[LAK on r2SCAN geometries] amorphous InGaZnO4 with a low mass density of 5.24 g cm⁻³, H atom (neighbours Zn at 1.76 Å (which has 4 O); nearest O at 2.49 and 2.56 Å) with the most spin in its sphere at interstitial H (charge 0; as H on metal; nearest metals Zn at 1.8 Å, In at 2.7 Å, In at 3.0 Å, Zn at 3.4 Å and Zn at 3.5 Å) (remark: a learned potential made the glass; this form is never the stable one in HSE06): net s spin on the atom (in its PAW sphere) = 0.281 electrons